Calculated properties

r²SCAN run on cubic Sc3InS in #221 finished: Vzz at the Sc nucleus = -5.84 ×10²¹ V/m², EFG asymmetry parameter η at the Sc site = 0.00, Sc quadrupolar coupling constant CQ (absolute value) = 31.1 MHz, highest zero-field quadrupole resonance frequency of the Sc nuclei = 6.66 MHz, Vzz at the In nucleus = 0.00 ×10²¹ V/m², Vzz at the S nucleus = 0.00 ×10²¹ V/m²
r²SCAN+rVV10 run on monoclinic CsRbSe5 in #8 finished: Vzz at the Cs nucleus = -6.35 ×10²¹ V/m², EFG asymmetry parameter η at the Cs site = 0.17, Cs quadrupolar coupling constant CQ (absolute value) = 0.527 MHz, highest zero-field quadrupole resonance frequency of the Cs nuclei = 0.113 MHz, Vzz at the Rb nucleus = -2.56 ×10²¹ V/m², EFG asymmetry parameter η at the Rb site = 0.01
r²SCAN+rVV10 run on monoclinic C12H9Br2O4P in #7 finished: Vzz at the P nucleus = -5.17 ×10²¹ V/m², EFG asymmetry parameter η at the P site = 0.45
r²SCAN run on Ce6Mg23Sn in Fm-3m finished: Vzz at the Sn nucleus = 0.08 ×10²¹ V/m², EFG asymmetry parameter η at the Sn site = 0.12